Relaxed structures from a DFT study of Cr at the (11-21)[1-100] symmetric tilt grain boundary in hcp Ru

They can include metastable forms and reference structures, such as a clean host or a free molecule. Learned potentials proposed many of the starting structures, and made any amorphous part.

A periodic cell (CrRu159, net moment 1.1 μB), relaxed in r2SCAN with the first 28 atoms held:
160
Lattice="9.3673 0 0 -4.6836 8.9433 0 0 0 25.8807" pbc="T T T"
Ru 2.342 2.517 0
Ru 7.025 2.517 0
Ru 0 6.989 0
Ru 4.684 6.989 0
Ru 1.033 0.376 0.723
Ru 5.717 0.376 0.723
Ru -1.309 4.848 0.723
Ru 3.375 4.848 0.723
Ru 0.158 2.822 1.337
Ru 4.842 2.822 1.337
Ru -2.184 7.294 1.337
Ru 2.5 7.294 1.337
Ru 3.35 0.806 1.944
Ru 8.034 0.806 1.944
Ru 1.008 5.278 1.944
Ru 5.692 5.278 1.944
Ru 1.333 0.806 23.937
Ru 6.017 0.806 23.937
Ru -1.008 5.278 23.937
Ru 3.675 5.278 23.937
Ru -0.158 2.822 24.543
Ru 4.526 2.822 24.543
Ru -2.5 7.294 24.543
Ru 2.184 7.294 24.543
Ru 3.65 0.376 25.157
Ru 8.334 0.376 25.157
Ru 1.309 4.848 25.157
Ru 5.992 4.848 25.157
Ru 2.495 3.225 2.608
Ru 7.179 3.225 2.608
Ru 0.153 7.696 2.608
Ru 4.837 7.696 2.608
Ru 0.969 1.197 3.25
Ru 3.31 5.668 3.249
Ru 5.653 1.197 3.25
Ru -1.373 5.668 3.25
Ru 0.186 3.649 3.888
Ru 4.869 3.65 3.886
Ru -2.156 8.121 3.887
Ru 2.527 8.122 3.887
Ru 3.305 1.617 4.54
Ru 7.988 1.618 4.542
Ru 0.963 6.089 4.541
Ru 5.647 6.089 4.54
Ru 2.522 4.058 5.19
Ru 7.206 4.057 5.191
Ru 0.18 8.529 5.191
Ru 4.864 8.529 5.191
Ru 0.965 2.026 5.835
Ru 5.648 2.025 5.834
Ru -1.376 6.497 5.835
Ru 3.306 6.498 5.836
Ru 0.177 4.463 6.473
Ru 4.86 4.463 6.472
Ru -2.165 8.935 6.471
Ru 2.518 8.935 6.472
Ru 3.306 2.427 7.107
Ru 7.99 2.426 7.112
Ru 0.964 6.898 7.11
Ru 5.648 6.9 7.109
Ru 0.18 0.396 7.754
Ru 4.862 0.392 7.755
Ru -2.164 4.868 7.754
Ru 2.522 4.867 7.755
Ru 0.96 2.839 8.406
Ru 5.641 2.837 8.404
Ru -1.381 7.308 8.408
Ru 3.302 7.308 8.405
Ru 2.523 0.806 9.058
Ru 7.205 0.806 9.058
Ru 0.179 5.274 9.059
Ru 4.865 5.28 9.051
Ru -1.375 3.254 9.696
Ru 3.314 3.253 9.701
Ru -3.719 7.732 9.697
Ru 0.961 7.724 9.699
Ru 0.149 1.23 10.337
Ru 4.834 1.223 10.33
Ru -2.187 5.69 10.35
Ru 2.494 5.704 10.334
Ru 0.982 3.649 10.995
Ru 5.663 3.644 10.979
Ru -1.343 8.109 11.001
Ru 3.346 8.118 11.001
Ru 2.491 1.635 11.61
Ru 7.178 1.648 11.621
Ru 0.144 6.091 11.621
Ru 4.841 6.093 11.612
Cr -1.285 4.089 12.225
Ru 3.367 4.087 12.221
Ru -3.667 8.561 12.217
Ru 1.027 8.559 12.216
Ru -0.005 1.977 12.931
Ru 4.685 1.954 12.932
Ru -2.32 6.436 12.916
Ru 2.352 6.431 12.935
Ru 6.007 4.105 13.613
Ru 1.311 4.112 13.663
Ru -1.03 8.578 13.665
Ru 3.644 8.578 13.659
Ru 2.189 1.661 14.277
Ru 6.878 1.673 14.274
Ru -0.158 6.13 14.28
Ru 4.534 6.134 14.278
Ru -0.999 3.679 14.88
Ru 3.686 3.676 14.883
Ru -3.344 8.15 14.882
Ru 1.337 8.151 14.884
Ru -0.152 1.256 15.542
Ru 4.53 1.255 15.548
Ru -2.494 5.721 15.535
Ru 2.193 5.727 15.546
Ru 1.379 3.282 16.181
Ru 6.058 3.282 16.177
Ru -0.97 7.753 16.188
Ru 3.716 7.754 16.188
Ru 2.157 0.828 16.824
Ru 6.84 0.828 16.823
Ru -0.183 5.301 16.825
Ru 4.5 5.298 16.822
Ru -0.962 2.858 17.474
Ru 3.721 2.858 17.478
Ru -3.305 7.328 17.473
Ru 1.379 7.329 17.476
Ru -0.181 0.413 18.128
Ru 4.502 0.414 18.128
Ru -2.524 4.885 18.123
Ru 2.161 4.886 18.127
Ru 1.376 2.445 18.772
Ru 6.059 2.447 18.769
Ru -0.966 6.916 18.772
Ru 3.718 6.917 18.772
Ru 2.163 0.004 19.408
Ru 6.846 0.005 19.408
Ru -0.179 4.476 19.409
Ru 4.505 4.477 19.409
Ru -0.968 2.04 20.043
Ru 3.716 2.04 20.045
Ru -3.309 6.511 20.044
Ru 1.374 6.512 20.045
Ru 2.159 4.07 20.69
Ru 6.843 4.07 20.689
Ru -0.183 8.542 20.69
Ru 4.501 8.541 20.689
Ru 1.377 1.628 21.339
Ru 6.061 1.628 21.339
Ru -0.965 6.099 21.34
Ru 3.719 6.099 21.34
Ru -0.188 3.656 21.993
Ru 4.496 3.656 21.993
Ru -2.53 8.128 21.993
Ru 2.154 8.128 21.993
Ru 3.713 1.203 22.631
Ru 8.397 1.203 22.631
Ru 1.371 5.675 22.632
Ru 6.055 5.674 22.631
Ru 2.185 3.228 23.273
Ru 6.869 3.228 23.273
Ru -0.156 7.699 23.273
Ru 4.527 7.699 23.273

A periodic cell (CrRu159, net moment 1.2 μB), relaxed in r2SCAN with the first 28 atoms held:
160
Lattice="9.3673 0 0 -4.6836 8.9433 0 0 0 25.8807" pbc="T T T"
Ru 2.342 2.517 0
Ru 7.025 2.517 0
Ru 0 6.989 0
Ru 4.684 6.989 0
Ru 1.033 0.376 0.723
Ru 5.717 0.376 0.723
Ru -1.309 4.848 0.723
Ru 3.375 4.848 0.723
Ru 0.158 2.822 1.337
Ru 4.842 2.822 1.337
Ru -2.184 7.294 1.337
Ru 2.5 7.294 1.337
Ru 3.35 0.806 1.944
Ru 8.034 0.806 1.944
Ru 1.008 5.278 1.944
Ru 5.692 5.278 1.944
Ru 1.333 0.806 23.937
Ru 6.017 0.806 23.937
Ru -1.008 5.278 23.937
Ru 3.675 5.278 23.937
Ru -0.158 2.822 24.543
Ru 4.526 2.822 24.543
Ru -2.5 7.294 24.543
Ru 2.184 7.294 24.543
Ru 3.65 0.376 25.157
Ru 8.334 0.376 25.157
Ru 1.309 4.848 25.157
Ru 5.992 4.848 25.157
Ru 2.498 3.229 2.608
Ru 7.181 3.229 2.607
Ru 0.156 7.701 2.608
Ru 4.84 7.701 2.608
Ru 5.656 1.203 3.249
Ru -1.37 5.675 3.249
Ru 3.313 5.675 3.249
Ru 0.972 1.203 3.25
Ru 0.19 3.657 3.888
Ru 4.873 3.658 3.887
Ru -2.151 8.13 3.89
Ru 2.532 8.129 3.888
Ru 3.311 1.627 4.54
Ru 7.994 1.628 4.539
Ru 0.968 6.099 4.54
Ru 5.652 6.099 4.542
Ru 2.528 4.07 5.19
Ru 7.213 4.071 5.191
Ru 0.187 8.542 5.191
Ru 4.87 8.543 5.192
Ru 0.972 2.04 5.837
Ru 5.657 2.04 5.836
Ru -1.369 6.511 5.836
Ru 3.314 6.512 5.834
Ru 2.526 0.006 6.471
Ru 7.21 0.007 6.469
Ru 0.185 4.478 6.472
Ru 4.868 4.48 6.472
Ru 3.317 2.446 7.109
Ru 7.998 2.446 7.109
Ru 0.973 6.914 7.11
Ru 5.656 6.919 7.11
Ru 0.189 0.418 7.759
Ru 4.877 0.415 7.757
Ru -2.151 4.885 7.755
Ru 2.531 4.888 7.755
Ru 0.974 2.855 8.41
Ru 5.655 2.861 8.402
Ru -1.37 7.332 8.405
Ru 3.312 7.33 8.407
Ru 2.532 0.831 9.057
Ru 7.214 0.827 9.059
Ru 0.195 5.302 9.058
Ru 4.877 5.311 9.056
Ru -1.359 3.285 9.693
Ru 3.321 3.28 9.701
Ru -3.703 7.757 9.701
Ru 0.981 7.751 9.697
Ru 0.171 1.254 10.339
Ru 4.85 1.255 10.331
Ru -2.185 5.725 10.334
Ru 2.503 5.716 10.338
Ru 1.016 3.664 11.006
Ru 5.69 3.672 10.998
Ru 3.348 8.148 10.998
Ru -1.334 8.155 11.005
Cr 2.489 1.673 11.578
Ru 7.188 1.667 11.593
Ru 0.162 6.137 11.597
Ru 4.852 6.152 11.602
Ru -1.296 4.114 12.227
Ru 3.402 4.124 12.22
Ru -3.595 8.621 12.242
Ru 1.043 8.584 12.226
Ru 4.625 1.952 12.937
Ru -2.355 6.425 12.946
Ru -0.058 1.964 12.976
Ru 2.319 6.431 12.952
Ru 1.308 4.078 13.644
Ru 5.981 4.082 13.652
Ru -1.047 8.55 13.654
Ru 3.644 8.552 13.654
Ru 2.175 1.618 14.244
Ru 6.86 1.628 14.258
Ru -0.158 6.101 14.272
Ru 4.517 6.101 14.273
Ru 3.667 3.64 14.882
Ru -1.014 3.65 14.891
Ru -3.36 8.123 14.883
Ru 1.332 8.124 14.889
Ru -0.177 1.228 15.546
Ru 4.51 1.226 15.541
Ru -2.509 5.699 15.546
Ru 2.177 5.697 15.543
Ru 1.362 3.252 16.176
Ru 6.046 3.253 16.179
Ru -0.978 7.724 16.186
Ru 3.704 7.724 16.185
Ru 2.146 0.802 16.82
Ru 6.829 0.806 16.826
Ru -0.194 5.274 16.826
Ru 4.488 5.274 16.823
Ru -0.974 2.835 17.478
Ru 3.709 2.835 17.475
Ru -3.316 7.307 17.479
Ru 1.368 7.307 17.476
Ru -0.193 0.393 18.129
Ru 4.492 0.394 18.127
Ru -2.533 4.866 18.126
Ru 2.151 4.864 18.125
Ru 1.366 2.427 18.769
Ru 6.05 2.428 18.771
Ru -0.975 6.899 18.77
Ru 3.708 6.898 18.771
Ru -0.187 4.461 19.408
Ru 4.496 4.46 19.407
Ru -2.529 8.934 19.405
Ru 2.155 8.932 19.407
Ru -0.975 2.026 20.046
Ru 3.708 2.026 20.044
Ru -3.316 6.497 20.044
Ru 1.367 6.497 20.045
Ru 2.153 4.057 20.689
Ru 6.836 4.058 20.69
Ru -0.19 8.529 20.689
Ru 4.495 8.529 20.689
Ru 1.372 1.617 21.339
Ru 6.056 1.617 21.34
Ru -0.97 6.089 21.34
Ru 3.714 6.088 21.34
Ru -0.191 3.648 21.993
Ru 4.493 3.648 21.993
Ru -2.533 8.12 21.993
Ru 2.151 8.12 21.993
Ru 3.71 1.197 22.631
Ru 8.393 1.196 22.631
Ru 1.368 5.668 22.632
Ru 6.051 5.669 22.631
Ru 2.184 3.224 23.272
Ru 6.868 3.224 23.272
Ru -0.158 7.696 23.272
Ru 4.526 7.696 23.272

A periodic cell (CrRu159, net moment 1 μB), relaxed in r2SCAN with the first 28 atoms held:
160
Lattice="9.3673 0 0 -4.6836 8.9433 0 0 0 25.8807" pbc="T T T"
Ru 2.342 2.517 0
Ru 7.025 2.517 0
Ru 0 6.989 0
Ru 4.684 6.989 0
Ru 1.033 0.376 0.723
Ru 5.717 0.376 0.723
Ru -1.309 4.848 0.723
Ru 3.375 4.848 0.723
Ru 0.158 2.822 1.337
Ru 4.842 2.822 1.337
Ru -2.184 7.294 1.337
Ru 2.5 7.294 1.337
Ru 3.35 0.806 1.944
Ru 8.034 0.806 1.944
Ru 1.008 5.278 1.944
Ru 5.692 5.278 1.944
Ru 1.333 0.806 23.937
Ru 6.017 0.806 23.937
Ru -1.008 5.278 23.937
Ru 3.675 5.278 23.937
Ru -0.158 2.822 24.543
Ru 4.526 2.822 24.543
Ru -2.5 7.294 24.543
Ru 2.184 7.294 24.543
Ru 3.65 0.376 25.157
Ru 8.334 0.376 25.157
Ru 1.309 4.848 25.157
Ru 5.992 4.848 25.157
Ru 2.499 3.227 2.607
Ru 7.182 3.227 2.608
Ru 0.157 7.699 2.608
Ru 4.841 7.698 2.608
Ru 0.973 1.2 3.249
Ru 5.657 1.2 3.249
Ru -1.368 5.671 3.249
Ru 3.315 5.671 3.249
Ru 0.192 3.653 3.887
Ru 4.876 3.653 3.887
Ru -2.15 8.125 3.888
Ru 2.534 8.125 3.888
Ru 3.314 1.622 4.54
Ru 7.997 1.622 4.541
Ru 0.971 6.094 4.54
Ru 5.655 6.094 4.541
Ru 2.533 4.064 5.19
Ru 7.216 4.064 5.192
Ru 0.191 8.535 5.191
Ru 4.875 8.536 5.192
Ru 0.977 2.032 5.835
Ru 5.66 2.033 5.835
Ru -1.365 6.503 5.836
Ru 3.318 6.504 5.836
Ru 7.215 0 6.474
Ru 0.189 4.471 6.471
Ru 4.873 4.471 6.473
Ru -2.151 8.941 6.471
Ru 3.321 2.436 7.108
Ru 8.005 2.435 7.112
Ru 0.979 6.908 7.108
Ru 5.663 6.907 7.11
Ru 0.197 0.405 7.758
Ru 4.881 0.404 7.753
Ru -2.145 4.875 7.758
Ru 2.537 4.877 7.752
Ru 0.978 2.849 8.402
Ru 5.663 2.846 8.406
Ru -1.364 7.317 8.406
Ru 3.32 7.318 8.402
Ru 2.548 0.816 9.058
Ru 7.228 0.817 9.059
Ru 0.197 5.29 9.056
Ru 4.886 5.287 9.059
Ru -1.357 3.261 9.709
Ru 3.33 3.274 9.687
Ru -3.697 7.742 9.701
Ru 0.985 7.74 9.697
Ru 0.175 1.243 10.334
Ru 4.854 1.241 10.337
Ru -2.171 5.711 10.339
Ru 2.51 5.717 10.332
Ru 1.017 3.656 10.997
Ru 5.708 3.656 11.005
Ru -1.325 8.127 10.993
Ru 3.364 8.139 10.995
Ru 7.226 1.628 11.637
Ru 2.534 1.653 11.581
Ru 0.174 6.109 11.606
Ru 4.851 6.121 11.607
Ru -1.287 4.092 12.239
Ru 3.386 4.098 12.223
Ru 1.044 8.563 12.231
Ru -3.627 8.603 12.25
Cr -0.003 1.979 12.942
Ru 4.684 1.959 12.939
Ru -2.353 6.434 12.942
Ru 2.356 6.433 12.932
Ru 1.28 4.096 13.64
Ru -1.049 8.566 13.648
Ru 3.621 8.604 13.63
Ru 5.974 4.102 13.656
Ru 2.134 1.63 14.243
Ru 6.829 1.656 14.299
Ru -0.181 6.112 14.278
Ru 4.51 6.124 14.277
Ru -1.02 3.658 14.884
Ru 3.655 3.658 14.876
Ru -3.367 8.142 14.886
Ru 1.322 8.13 14.887
Ru -0.177 1.244 15.547
Ru 4.512 1.242 15.543
Ru -2.511 5.719 15.547
Ru 2.17 5.713 15.54
Ru 1.354 3.264 16.172
Ru 6.035 3.277 16.193
Ru -0.988 7.743 16.185
Ru 3.694 7.745 16.181
Ru 2.135 0.818 16.821
Ru 6.816 0.817 16.822
Ru -0.201 5.291 16.824
Ru 4.478 5.288 16.821
Ru 3.701 2.847 17.474
Ru -0.982 2.85 17.478
Ru -3.323 7.319 17.478
Ru 1.362 7.318 17.474
Ru -0.199 0.406 18.124
Ru 4.485 0.405 18.128
Ru -2.539 4.878 18.128
Ru 2.144 4.876 18.123
Ru 1.361 2.438 18.769
Ru 6.045 2.439 18.772
Ru -0.981 6.91 18.772
Ru 3.703 6.909 18.77
Ru 2.15 0 19.406
Ru -0.191 4.47 19.409
Ru 4.492 4.471 19.407
Ru 2.149 8.941 19.409
Ru -0.98 2.034 20.045
Ru 3.704 2.035 20.044
Ru -3.322 6.506 20.044
Ru 1.362 6.505 20.044
Ru 2.149 4.065 20.688
Ru 6.832 4.066 20.691
Ru -0.193 8.536 20.69
Ru 4.49 8.537 20.689
Ru 1.369 1.623 21.339
Ru 6.052 1.623 21.341
Ru -0.973 6.095 21.34
Ru 3.711 6.094 21.339
Ru -0.194 3.653 21.992
Ru 4.49 3.653 21.993
Ru -2.536 8.125 21.992
Ru 2.148 8.125 21.991
Ru 3.708 1.2 22.632
Ru 8.392 1.201 22.631
Ru 1.367 5.672 22.632
Ru 6.05 5.672 22.632
Ru 2.182 3.227 23.272
Ru 6.866 3.227 23.273
Ru -0.16 7.698 23.273
Ru 4.524 7.698 23.272

A periodic cell (CrRu159, net moment 0.8 μB), relaxed in r2SCAN with the first 28 atoms held:
160
Lattice="9.3673 0 0 -4.6836 8.9433 0 0 0 25.8807" pbc="T T T"
Ru 2.342 2.517 0
Ru 7.025 2.517 0
Ru 0 6.989 0
Ru 4.684 6.989 0
Ru 1.033 0.376 0.723
Ru 5.717 0.376 0.723
Ru -1.309 4.848 0.723
Ru 3.375 4.848 0.723
Ru 0.158 2.822 1.337
Ru 4.842 2.822 1.337
Ru -2.184 7.294 1.337
Ru 2.5 7.294 1.337
Ru 3.35 0.806 1.944
Ru 8.034 0.806 1.944
Ru 1.008 5.278 1.944
Ru 5.692 5.278 1.944
Ru 1.333 0.806 23.937
Ru 6.017 0.806 23.937
Ru -1.008 5.278 23.937
Ru 3.675 5.278 23.937
Ru -0.158 2.822 24.543
Ru 4.526 2.822 24.543
Ru -2.5 7.294 24.543
Ru 2.184 7.294 24.543
Ru 3.65 0.376 25.157
Ru 8.334 0.376 25.157
Ru 1.309 4.848 25.157
Ru 5.992 4.848 25.157
Ru 2.497 3.229 2.608
Ru 7.18 3.228 2.607
Ru 0.155 7.7 2.607
Ru 4.839 7.701 2.608
Ru 5.653 1.202 3.249
Ru -1.371 5.674 3.249
Ru 3.312 5.673 3.25
Ru 0.969 1.203 3.252
Ru 0.187 3.656 3.886
Ru 4.872 3.657 3.886
Ru -2.154 8.128 3.888
Ru 2.529 8.128 3.887
Ru 3.308 1.627 4.54
Ru 7.991 1.627 4.54
Ru 0.966 6.097 4.539
Ru 5.649 6.098 4.54
Ru 2.526 4.069 5.191
Ru 7.209 4.069 5.192
Ru 0.184 8.541 5.189
Ru 4.867 8.54 5.19
Ru 0.969 2.037 5.833
Ru 5.654 2.037 5.834
Ru -1.373 6.511 5.837
Ru 3.31 6.509 5.836
Ru 2.522 0.007 6.471
Ru 7.207 0.003 6.473
Ru 0.18 4.477 6.471
Ru 4.865 4.477 6.471
Ru 3.311 2.445 7.11
Ru 7.992 2.443 7.11
Ru 0.97 6.916 7.108
Ru 5.651 6.913 7.108
Ru 0.185 0.414 7.753
Ru 4.869 0.412 7.756
Ru -2.157 4.885 7.753
Ru 2.526 4.883 7.757
Ru 0.971 2.858 8.409
Ru 5.652 2.853 8.405
Ru -1.378 7.334 8.404
Ru 3.306 7.328 8.406
Ru 2.53 0.829 9.06
Ru 7.21 0.825 9.057
Ru 0.19 5.3 9.057
Ru 4.872 5.298 9.056
Ru -1.364 3.282 9.694
Ru 3.306 3.281 9.696
Ru 0.971 7.742 9.697
Ru -3.708 7.751 9.692
Ru 0.155 1.258 10.339
Ru 4.841 1.254 10.335
Ru -2.183 5.723 10.338
Ru 2.487 5.713 10.339
Cr 1.011 3.67 10.976
Ru 5.696 3.673 10.996
Ru 3.345 8.144 10.996
Ru -1.338 8.153 11.002
Ru 2.467 1.694 11.6
Ru 7.193 1.66 11.6
Ru 0.157 6.13 11.594
Ru 4.845 6.14 11.594
Ru -1.265 4.1 12.224
Ru 3.413 4.121 12.24
Ru -3.64 8.583 12.219
Ru 1.041 8.585 12.223
Ru 0.004 1.946 12.934
Ru 4.658 1.951 12.95
Ru -2.359 6.427 12.948
Ru 2.328 6.433 12.94
Ru 1.304 4.082 13.632
Ru 5.986 4.08 13.646
Ru -1.032 8.551 13.666
Ru 3.647 8.558 13.66
Ru 2.186 1.633 14.27
Ru 6.854 1.631 14.273
Ru -0.16 6.099 14.269
Ru 4.523 6.104 14.271
Ru -1.005 3.648 14.878
Ru 3.68 3.652 14.885
Ru -3.352 8.124 14.887
Ru 1.331 8.121 14.886
Ru -0.162 1.23 15.549
Ru 4.526 1.23 15.547
Ru -2.502 5.701 15.54
Ru 2.182 5.703 15.541
Ru 1.367 3.256 16.18
Ru 6.053 3.259 16.186
Ru -0.974 7.728 16.186
Ru 3.709 7.725 16.184
Ru 2.151 0.807 16.827
Ru 6.836 0.807 16.825
Ru -0.19 5.276 16.822
Ru 4.493 5.277 16.825
Ru -0.97 2.839 17.477
Ru 3.715 2.838 17.478
Ru -3.31 7.309 17.476
Ru 1.373 7.309 17.476
Ru -0.187 0.396 18.125
Ru 4.497 0.395 18.129
Ru -2.528 4.869 18.128
Ru 2.155 4.867 18.126
Ru 1.371 2.431 18.769
Ru 6.055 2.43 18.771
Ru -0.971 6.901 18.771
Ru 3.713 6.901 18.772
Ru -0.183 4.463 19.407
Ru 4.501 4.463 19.408
Ru -2.525 8.935 19.407
Ru 2.159 8.934 19.408
Ru -0.971 2.027 20.044
Ru 3.712 2.028 20.045
Ru -3.313 6.5 20.045
Ru 1.37 6.499 20.045
Ru 2.156 4.059 20.69
Ru 6.839 4.059 20.69
Ru -0.186 8.53 20.69
Ru 4.497 8.531 20.691
Ru 1.375 1.618 21.34
Ru 6.058 1.618 21.34
Ru -0.967 6.09 21.34
Ru 3.716 6.09 21.34
Ru -0.189 3.649 21.993
Ru 4.495 3.649 21.993
Ru -2.531 8.121 21.993
Ru 2.153 8.121 21.993
Ru 3.711 1.198 22.631
Ru 8.395 1.198 22.631
Ru 1.37 5.669 22.631
Ru 6.053 5.669 22.631
Ru 2.185 3.224 23.272
Ru 6.868 3.224 23.273
Ru -0.157 7.696 23.273
Ru 4.527 7.696 23.272

A periodic cell (CrRu159, net moment 0.9 μB), relaxed in r2SCAN with the first 28 atoms held:
160
Lattice="9.3673 0 0 -4.6836 8.9433 0 0 0 25.8807" pbc="T T T"
Ru 2.342 2.517 0
Ru 7.025 2.517 0
Ru 0 6.989 0
Ru 4.684 6.989 0
Ru 1.033 0.376 0.723
Ru 5.717 0.376 0.723
Ru -1.309 4.848 0.723
Ru 3.375 4.848 0.723
Ru 0.158 2.822 1.337
Ru 4.842 2.822 1.337
Ru -2.184 7.294 1.337
Ru 2.5 7.294 1.337
Ru 3.35 0.806 1.944
Ru 8.034 0.806 1.944
Ru 1.008 5.278 1.944
Ru 5.692 5.278 1.944
Ru 1.333 0.806 23.937
Ru 6.017 0.806 23.937
Ru -1.008 5.278 23.937
Ru 3.675 5.278 23.937
Ru -0.158 2.822 24.543
Ru 4.526 2.822 24.543
Ru -2.5 7.294 24.543
Ru 2.184 7.294 24.543
Ru 3.65 0.376 25.157
Ru 8.334 0.376 25.157
Ru 1.309 4.848 25.157
Ru 5.992 4.848 25.157
Ru 2.496 3.228 2.607
Ru 7.181 3.227 2.607
Ru 0.155 7.698 2.607
Ru 4.839 7.7 2.61
Ru 0.971 1.2 3.249
Ru 5.654 1.201 3.248
Ru -1.371 5.671 3.249
Ru 3.312 5.671 3.25
Ru 0.188 3.653 3.886
Ru 4.872 3.655 3.886
Ru -2.153 8.126 3.887
Ru 2.53 8.126 3.886
Ru 3.308 1.624 4.54
Ru 7.992 1.624 4.54
Ru 0.966 6.095 4.538
Ru 5.65 6.095 4.539
Ru 2.526 4.066 5.191
Ru 7.21 4.065 5.191
Ru 0.183 8.537 5.189
Ru 4.868 8.537 5.191
Ru 0.971 2.034 5.836
Ru 5.653 2.035 5.834
Ru -1.372 6.503 5.837
Ru 3.311 6.507 5.834
Ru 2.526 0.002 6.472
Ru 7.206 0.003 6.472
Ru 0.18 4.474 6.471
Ru 4.865 4.472 6.47
Ru 3.311 2.439 7.108
Ru 7.996 2.437 7.111
Ru 0.969 6.91 7.108
Ru 5.654 6.911 7.107
Ru 0.181 0.409 7.762
Ru 4.871 0.404 7.754
Ru -2.154 4.88 7.754
Ru 2.529 4.883 7.753
Ru 0.963 2.848 8.412
Ru 5.65 2.85 8.403
Ru -1.374 7.322 8.403
Ru 3.309 7.322 8.405
Ru 2.525 0.822 9.059
Ru 7.227 0.822 9.054
Ru 0.19 5.284 9.057
Ru 4.871 5.29 9.055
Ru -1.355 3.262 9.699
Ru 3.312 3.273 9.695
Ru -3.713 7.749 9.697
Ru 0.974 7.746 9.693
Cr 0.162 1.246 10.332
Ru 4.835 1.247 10.332
Ru -2.184 5.718 10.334
Ru 2.5 5.72 10.333
Ru 0.998 3.659 10.988
Ru 5.691 3.667 10.992
Ru -1.338 8.14 10.995
Ru 3.359 8.152 10.989
Ru 2.487 1.651 11.591
Ru 7.181 1.658 11.605
Ru 0.156 6.13 11.599
Ru 4.841 6.136 11.595
Ru -1.306 4.106 12.219
Ru 3.386 4.103 12.223
Ru -3.652 8.58 12.208
Ru 1.042 8.572 12.22
Ru -0.017 1.954 12.932
Ru 4.682 1.953 12.934
Ru -2.352 6.426 12.941
Ru 2.336 6.426 12.94
Ru 1.303 4.087 13.653
Ru 5.984 4.092 13.657
Ru -1.031 8.562 13.66
Ru 3.644 8.563 13.656
Ru 2.172 1.635 14.267
Ru 6.862 1.645 14.274
Ru -0.163 6.112 14.274
Ru 4.522 6.115 14.275
Ru -1.011 3.661 14.885
Ru 3.67 3.656 14.882
Ru -3.351 8.13 14.885
Ru 1.33 8.13 14.883
Ru -0.159 1.237 15.545
Ru 4.521 1.237 15.548
Ru -2.501 5.709 15.544
Ru 2.181 5.709 15.542
Ru 1.365 3.264 16.182
Ru 6.049 3.265 16.185
Ru -0.974 7.736 16.185
Ru 3.709 7.737 16.184
Ru 2.151 0.813 16.823
Ru 6.832 0.812 16.824
Ru -0.191 5.285 16.826
Ru 4.49 5.283 16.824
Ru -0.971 2.844 17.476
Ru 3.713 2.844 17.478
Ru -3.312 7.316 17.475
Ru 1.373 7.314 17.477
Ru -0.188 0.402 18.126
Ru 4.496 0.402 18.127
Ru -2.529 4.873 18.128
Ru 2.154 4.873 18.127
Ru 1.37 2.434 18.771
Ru 6.053 2.435 18.772
Ru -0.972 6.906 18.772
Ru 3.712 6.906 18.771
Ru -0.184 4.467 19.408
Ru 4.5 4.467 19.408
Ru -2.526 8.938 19.408
Ru 2.158 8.939 19.408
Ru -0.973 2.031 20.045
Ru 3.711 2.031 20.045
Ru -3.314 6.503 20.045
Ru 1.369 6.503 20.045
Ru 2.155 4.062 20.69
Ru 6.838 4.062 20.69
Ru -0.187 8.534 20.69
Ru 4.497 8.534 20.69
Ru 1.374 1.621 21.34
Ru 6.058 1.621 21.34
Ru -0.968 6.092 21.34
Ru 3.716 6.093 21.34
Ru -0.19 3.651 21.993
Ru 4.494 3.651 21.993
Ru -2.531 8.123 21.993
Ru 2.152 8.123 21.993
Ru 3.711 1.199 22.632
Ru 8.395 1.199 22.632
Ru 1.369 5.67 22.632
Ru 6.053 5.671 22.632
Ru 2.184 3.225 23.273
Ru 6.868 3.225 23.273
Ru -0.157 7.697 23.273
Ru 4.526 7.697 23.273
